Calculated properties

Crystal & System & Method & Remark & Result \\
\hline
H-passivated Si(110) & reaction H* + H* → H2(g) (recombinative desorption) at two top atoms that face each other across a trough (Ge-H and Ge-H), periodic surface cell, 1.25 nm² & HSE06-D3(BJ)//r2SCAN+rVV10 & r2SCAN+rVV10 missed its lab check on barriers & activation barrier 1.85 eV; reverse reaction barrier relative to the adsorbed product state 0.10 eV \\
(Al, Ti)-codoped Hf₀.₅Zr₀.₅O₂ in the antipolar Pbca structure (6.25% and 3.12% cation substitution, respectively, with compensating vacancies at 1.56% of O sites) & zero pressure, one Zr₁₅Hf₁₄Al₂TiO₆₃ SQS & HSE06 on r2SCAN+rVV10 geometries & not checked against measurements & HOMO offset relative to the polar orthorhombic Pca2_1 phase, with levels aligned at the anions -0.02 eV; conduction band edge relative to that of the polar Pca21 phase, with levels aligned at the anions -0.35 eV \\
elementary step CH₂C* + * → CH₂* + C* on Ir(100) & - & RPBE//rev-vdW-DF2 & - & E_TS − E_IS, with the adsorbed reactant as initial state 1.44 eV \\
amorphous InGaZnO_x (In/Ga/Zn molar ratio 3/2/1) & In atom (bonded to 6 O; 2.50 Å from the defect) at interstitial H (charge +1; as a hydroxyl; nearest metals In at 2.5 Å, In at 2.5 Å, In at 2.6 Å, In at 3.1 Å and Ga at 3.3 Å) & HSE06 on r2SCAN geometries & such values missed their lab check, which had only other elements; a learned potential made the glass & QCC C_Q for In-115 288 MHz \\